According to r2SCAN+rVV10, MeOH adsorbed on fluorinated bixbyite In2O3(111), with 3.4 bridging F per nm² (adsorbed as the whole molecule, 0.56 per square nanometre) has a minimum O-In distance between adsorbate O and surface In of 2.25 Å, a shortest O-H···F hydrogen bond length, from adsorbate H to acceptor F of 1.58 Å, a largest change in d(O–H) from the free to the adsorbed molecule of 0.034 Å, a largest change in d(C–O) from the free to the adsorbed molecule of 0.020 Å and a largest change in d(C–H) from the free to the adsorbed molecule of -0.008 Å.

According to r2SCAN+rVV10, atomic O adsorbed on bare InAs(110) (coverage 0.64 per nm²) (remark: a bond of the surface opens) has a minimum O-In distance between adsorbate O and surface In of 2.03 Å and a minimum O-As distance between adsorbate O and surface As of 1.77 Å.

According to r2SCAN+rVV10, atomic O adsorbed on InP(100)-(2×2), ending in P dimers with one H each (coverage 0.72 per nm²) (remark: a bond of the surface opens) has a minimum O-In distance between adsorbate O and surface In of 2.12 Å and a minimum O-P distance between adsorbate O and surface P of 1.55 Å.